First-principles data

With PBE, we obtain for a nanosheet of Si₅GeAs₃P₃ an energy of mixing from Ge2AsP and Si2AsP as such sheets of 10.36 meV/atom.